Calculated properties

Li as an interstitial at the interface of GaP on Si(001), 1.69×10¹⁴ per cm²
functional: DFT-r2SCAN
energy of the interstitial configuration in the interior of silicon, measured from the primary interface site: -0.02 eV
interfacial interstitial energy relative to the main interface site: 0.00 eV
interstitial energy in the GaP interior with respect to the main interface site: 0.36 eV

Bi_Si at the CoSi2/Si(001) interface with 0.5 ML Co, 1.69×10¹⁴/cm²
functional: DFT-HSE06
remark: the contact is strongly strained; an idealized interface; the same calculation in r2SCAN failed its lab check
energy on the substitutional site in the interior of Si relative to the main interface site: 1.20 eV
dopant energy on the Si lattice site in the third Si atomic layer from the interface, relative to the primary interface site: 0.66 eV
ΔE (substituting for Si in CoSi2 atomic layer 2, relative to the main interface site): 0.00 eV
energy change on moving the impurity from the main interface site to the Si site in the bulk of CoSi2: 2.29 eV

Sb in place of N at the interface of Al0.25Ga0.75N on GaN(0001), 2.85×10¹⁴ per cm²
functional: DFT-r2SCAN
energy change on moving the impurity from the main interface site to the N site in the bulk of GaN: 0.03 eV
energy at the N site in the sixth atomic layer of GaN relative to the main interface site: 0.03 eV
energy of the N-site substitutional defect in the fourth atomic layer on the GaN side, relative to the primary interface site: 0.00 eV
ΔE (substituting for N in GaN atomic layer 2, relative to the main interface site): 0.02 eV
ΔE vs. main interface site (N site, Al0.25Ga0.75N atomic layer 1): 0.16 eV
energy change on moving the impurity from the main interface site to the N site in the bulk of Al0.25Ga0.75N: 0.48 eV

TiN(111)/GaN(10-10), H interstitial at the interface, 3.03×10¹⁴/cm²
functional: DFT-r2SCAN
remark: the contact is strongly strained; a lone dopant may differ; an idealized interface; this method failed its lab check on Si and Ge
interstitial energy in the GaN interior with respect to the main interface site: 4.19 eV
interfacial interstitial energy relative to the main interface site: 0.00 eV
interstitial energy in the TiN interior with respect to the main interface site: 3.43 eV

SiO2/Si0.5Ge0.5(001) heterojunction with an interfacial H interstitial, 1.62×10¹⁴/cm²
functional: DFT-r2SCAN
remark: another sort of site lies lower; a nearly equal site gives another shift; energies inside the oxide are probably several eV too high; an idealized interface; this method failed its lab check
interstitial energy in the Si0.5Ge0.5 interior with respect to the main interface site: 0.32 eV
interfacial interstitial energy relative to the main interface site: 0.00 eV
relative defect energy of X_O in the interface, referred to the main interface site: -0.46 eV
energy change on moving the impurity from the main interface site to the O site in the bulk of SiO2: 0.74 eV
interstitial energy in the SiO2 interior with respect to the main interface site: 0.89 eV

C substituting for Si at the sevenfold-coordinated CoSi2(001)/Si(001) interface, 1.69×10¹⁴/cm²
functional: DFT-r2SCAN
remark: another sort of site lies lower; the contact is strongly strained; an idealized interface; this method failed its lab check
ΔE vs. main interface site (Co site, CoSi2 atomic layer 1): -0.23 eV
energy change on moving the impurity from the main interface site to the Co site in the bulk of CoSi2: 0.59 eV
energy change on moving the impurity from the main interface site to the Si site in the bulk of CoSi2: 2.21 eV

interfacial As occupying the Si site in the C54-TiSi2(311)/Si(111) contact, 1.3×10¹⁴/cm²
functional: DFT-HSE06
remark: the contact is strongly strained; an idealized interface; the same calculation in r2SCAN failed its lab check
energy on the substitutional site in the interior of Si relative to the main interface site: 0.89 eV
dopant energy on the Si lattice site in the third Si atomic layer from the interface, relative to the primary interface site: 0.50 eV
substitutional site energy on the Si site in the first atomic layer of C54-TiSi2, relative to the main interface site: 0.00 eV
−E_seg for a dopant on the Si site in bulk C54-TiSi2, with E_seg = E(main interface site) − E(bulk): 0.20 eV

Se in place of As at the interface of Al0.25Ga0.75As on GaAs(001), 1.56×10¹⁴ per cm²
functional: DFT-HSE06
energy change on moving the impurity from the main interface site to the As site in the bulk of GaAs: 0.04 eV
ΔE (substituting for As in GaAs atomic layer 2, relative to the main interface site): 0.04 eV
ΔE vs. main interface site (As site, Al0.25Ga0.75As atomic layer 1): 0.00 eV
energy change on moving the impurity from the main interface site to the As site in the bulk of Al0.25Ga0.75As: -0.01 eV

NiSi0.5Ge0.5(10-1)/Si0.5Ge0.5(111) interface with N substituted for Ge or Si, 1.88×10¹⁴/cm²
functional: DFT-r2SCAN
remark: another sort of site lies lower; a nearly equal site gives another shift; an idealized interface; this method failed its lab check
interfacial interstitial energy relative to the main interface site: -0.77 eV
relative defect energy of X_Si in the interface, referred to the main interface site: 0.07 eV
ΔE vs. main interface site (Ge site, NiSi0.5Ge0.5 atomic layer 1): 0.00 eV
energy change on moving the impurity from the main interface site to the Ni site in the bulk of NiSi0.5Ge0.5: 0.88 eV
energy change on moving the impurity from the main interface site to the Si site in the bulk of NiSi0.5Ge0.5: 2.80 eV
energy change on moving the impurity from the main interface site to the Ge site in the bulk of NiSi0.5Ge0.5: 2.69 eV

substitutional Zn on the Al or Ga site at the Al0.25Ga0.75As/GaAs(001) heterointerface, 1.56×10¹⁴/cm²
functional: DFT-r2SCAN
energy change on moving the impurity from the main interface site to the Ga site in the bulk of GaAs: -0.02 eV
energy at the Ga site in the seventh atomic layer of GaAs relative to the main interface site: -0.02 eV
energy of the impurity replacing Ga in the third atomic layer of GaAs with respect to the main interface site: 0.00 eV
ΔE vs. main interface site (Ga site, GaAs atomic layer 1): 0.02 eV
ΔE (substituting for Ga in Al0.25Ga0.75As atomic layer 2, relative to the main interface site): 0.03 eV
ΔE (substituting for Al in Al0.25Ga0.75As atomic layer 2, relative to the main interface site): 0.02 eV

Mg in place of Ga at the interface of NiAl(001) on GaAs(001), 1.56×10¹⁴ per cm²
functional: DFT-HSE06
remark: a lone dopant may differ; an idealized interface; the same calculation in r2SCAN failed its lab check on Si and Ge
energy change on moving the impurity from the main interface site to the Ga site in the bulk of GaAs: 1.11 eV
energy of the Ga-site substitutional defect in the fourth atomic layer on the GaAs side, relative to the primary interface site: 0.77 eV
ΔE (substituting for Ga in GaAs atomic layer 2, relative to the main interface site): 0.00 eV

platinum contact on GaN, Pt(001)/GaN(0001), with phosphorus on the nitrogen site at the interface, 1.42×10¹⁴/cm²
functional: DFT-HSE06
remark: a lone dopant may differ; an idealized interface; the same calculation in r2SCAN failed its lab check on Si and Ge
energy change on moving the impurity from the main interface site to the N site in the bulk of GaN: 2.56 eV
energy of the N-site substitutional defect in the fourth atomic layer on the GaN side, relative to the primary interface site: 2.47 eV
relative defect energy of X_N in the interface, referred to the main interface site: 0.00 eV

substitutional Te impurity (Ge or Si site) at the Si0.75Ge0.25-on-Si(110) interface, 1.19×10¹⁴/cm²
functional: DFT-HSE06
remark: the alloy is an ordered stand-in
energy on the substitutional site in the interior of Si relative to the main interface site: 0.06 eV
E(Si site, 1st atomic layer of Si) − E(main interface site): 0.05 eV
ΔE vs. main interface site (Ge site, Si0.75Ge0.25 atomic layer 1): 0.00 eV
energy change on moving the impurity from the main interface site to the Ge site in the bulk of Si0.75Ge0.25: -0.01 eV

SiO2/Si(001):P_Si, interface site, rough model, 1.69×10¹⁴/cm²
functional: DFT-HSE06
remark: another sort of site lies lower; a nearly equal site gives another shift; energies inside the oxide are probably several eV too high; an idealized interface; this method failed its lab check
energy on the substitutional site in the interior of Si relative to the main interface site: 0.10 eV
dopant energy on the Si lattice site in the third Si atomic layer from the interface, relative to the primary interface site: 0.04 eV
E(Si site, 2nd atomic layer of Si) − E(main interface site): 0.00 eV
relative defect energy of X_O in the interface, referred to the main interface site: -0.25 eV
energy change on moving the impurity from the main interface site to the Si site in the bulk of SiO2: 4.91 eV

NiSi2(111)/Si(111) interface (type B) with Mo substituted for Ni, 1.95×10¹⁴/cm²
functional: DFT-r2SCAN
remark: another sort of site lies lower; a nearly equal site gives another shift; a lone dopant may differ; an idealized interface; this method failed its lab check
energy of the interstitial configuration in the interior of silicon, measured from the primary interface site: 1.01 eV
ΔE (substituting for Ni in NiSi2 atomic layer 2, relative to the main interface site): 0.00 eV
energy of the impurity replacing Si in the third atomic layer of NiSi2 with respect to the main interface site: -0.84 eV
interfacial interstitial energy relative to the main interface site: -0.83 eV
interstitial energy in the NiSi2 interior with respect to the main interface site: -1.07 eV
energy change on moving the impurity from the main interface site to the Ni site in the bulk of NiSi2: -0.54 eV

Cd in place of Al or Ga at the interface of Al0.25Ga0.75As on GaAs(001), 1.56×10¹⁴ per cm²
functional: DFT-r2SCAN
energy change on moving the impurity from the main interface site to the Ga site in the bulk of Al0.25Ga0.75As: 0.02 eV
energy change on moving the impurity from the main interface site to the Al site in the bulk of Al0.25Ga0.75As: 0.04 eV

interfacial indium impurity on silicon lattice sites, Er3Si5(0001) on Si(111), 1.3×10¹⁴/cm²
functional: DFT-r2SCAN
remark: an idealized interface; this method failed its lab check
energy on the substitutional site in the interior of Si relative to the main interface site: 1.00 eV
energy change on moving the solute from the main interface site to a substitutional site in the 6th Si atomic layer: 0.86 eV
dopant energy on the Si lattice site in the third Si atomic layer from the interface, relative to the primary interface site: 0.59 eV
E(Si site, 2nd atomic layer of Si) − E(main interface site): 0.00 eV
E(Si site, 1st atomic layer of Si) − E(main interface site): 0.18 eV
ΔE (substituting for Si in Er3Si5 atomic layer 2, relative to the main interface site): 0.12 eV

Ga in place of Si at the interface of TiSi(101) on Si(001), 1.69×10¹⁴ per cm²
functional: DFT-HSE06
remark: a nearly equal site gives another shift; an idealized interface; the same calculation in r2SCAN failed its lab check
energy on the substitutional site in the interior of Si relative to the main interface site: 1.11 eV
dopant energy on the Si lattice site in the third Si atomic layer from the interface, relative to the primary interface site: 0.58 eV
E(Si site, 1st atomic layer of Si) − E(main interface site): 0.00 eV
ΔE vs. main interface site (Si site, TiSi atomic layer 1): -0.02 eV
energy change on moving the impurity from the main interface site to the Si site in the bulk of TiSi: 0.70 eV

substitutional N impurity (Ge or Si site) at the Si0.5Ge0.5-on-Si(110) interface, 1.19×10¹⁴/cm²
functional: DFT-HSE06
remark: another sort of site lies lower; the alloy is an ordered stand-in
energy on the substitutional site in the interior of Si relative to the main interface site: 0.10 eV
E(Si site, 1st atomic layer of Si) − E(main interface site): 0.00 eV
energy change on moving the impurity from the main interface site to the Ge site in the bulk of Si0.5Ge0.5: -0.01 eV

C54-TiSi2(311)/Si(111) interface with Pt substituted for Ti, 1.3×10¹⁴/cm²
functional: DFT-r2SCAN
remark: another sort of site lies lower; the contact is strongly strained; an idealized interface; this method failed its lab check
energy on the substitutional site in the interior of Si relative to the main interface site: 2.03 eV
E(Si site, 1st atomic layer of Si) − E(main interface site): -0.97 eV
substitutional site energy on the Ti site in the first atomic layer of C54-TiSi2, relative to the main interface site: 0.00 eV
−E_seg for a dopant on the Ti site in bulk C54-TiSi2, with E_seg = E(main interface site) − E(bulk): 1.57 eV

NiSi(100)/Si(111) interface with interstitial F, 1.3×10¹⁴/cm²
functional: DFT-r2SCAN
remark: another sort of site lies lower; the contact is strongly strained; an idealized interface; this method failed its lab check
energy of the interstitial configuration in the interior of silicon, measured from the primary interface site: 1.29 eV
interfacial interstitial energy relative to the main interface site: 0.00 eV
E(Si site, 1st atomic layer of Si) − E(main interface site): -0.33 eV
energy change on moving the impurity from the main interface site to the Ni site in the bulk of NiSi: 2.35 eV
interstitial energy in the NiSi interior with respect to the main interface site: 2.81 eV
energy change on moving the impurity from the main interface site to the Si site in the bulk of NiSi: 2.33 eV

F interstitial at the Mo(110)/4H-SiC(0001) interface, 1.22×10¹⁴/cm²
functional: DFT-r2SCAN
remark: another sort of site lies lower; the contact is strongly strained; a lone dopant may differ; an idealized interface; this method failed its lab check on Si and Ge
energy difference between an interstitial deep in the 4H-SiC layer and the main interface site, E_interstitial − E_interface: 4.32 eV
interfacial interstitial energy relative to the main interface site: 0.00 eV
energy of the interstitial configuration in the interior of molybdenum, measured from the primary interface site: 4.23 eV
energy on the substitutional site in the interior of Mo relative to the main interface site: 3.78 eV

Na as an interstitial at the interface of Ge on Si(111), 1.95×10¹⁴ per cm²
functional: DFT-HSE06
energy of the interstitial configuration in the interior of silicon, measured from the primary interface site: 0.20 eV
interfacial interstitial energy relative to the main interface site: 0.00 eV
energy of the interstitial configuration in the interior of germanium, measured from the primary interface site: 0.06 eV

Zn substituting for In at the TiN(001)/InP(001) interface, 1.43×10¹⁴/cm²
functional: DFT-HSE06
remark: a nearly equal site gives another shift; an idealized interface; the same calculation in r2SCAN failed its lab check on Si and Ge
energy change on moving the impurity from the main interface site to the In site in the bulk of InP: 0.73 eV
energy of the In-site substitutional defect in the fourth atomic layer on the InP side, relative to the primary interface site: 0.13 eV
ΔE (substituting for In in InP atomic layer 2, relative to the main interface site): 0.00 eV